Computed values

compound	system	method	remark	ionization energy [eV]
V₂MoO₈	two-dimensional crystal	DFT (r2SCAN)	doubtful	8.73
SnI₂	two-dimensional crystal	PBE0@PBE	-	6.80
PbSnCl₄	two-dimensional crystal, +4% uniaxial strain along the shortest lattice vector, other dimensions fixed	DFT (r2SCAN)	-	6.99
ZrSn₃S₈	two-dimensional crystal	DFT-PBEsol	-	6.57
Pt₃SeS₅	two-dimensional crystal, biaxial in-plane strain ε = +2.25%	DFT-PBE	doubtful	6.30
GeSb₂S₄	two-dimensional crystal	SCAN	doubtful	6.22
Sb₂S₃	two-dimensional crystal, biaxial in-plane strain ε = +1%	BLYP+D3	-	5.84
HfSSe	two-dimensional crystal	vdW-DF-C09	doubtful	5.89
Hf₂TeSeS₂	two-dimensional crystal, biaxial in-plane strain ε = +0.5%	DFT-PBEsol	-	5.47
MoSe₂	two-dimensional crystal	DFT-PBEsol	-	5.36
Ga2Sb2S3Te2Se	sheet	AM05	doubtful	4.52
PtPdS4	sheet, -1.5% biaxial strain in its plane	PBE0@PBE	-	7.07
CsF	two-dimensional crystal, with the lattice vectors of TlF	HSE06@PBE	-	5.71
WSTe	two-dimensional crystal	WC	doubtful	4.40
Ga₃TeSeS	two-dimensional crystal, biaxial in-plane strain ε = +1.5%	DFT (r2SCAN)	-	5.84
InGaS2	sheet, on the lattice of InGaSe2	MS2	doubtful	6.40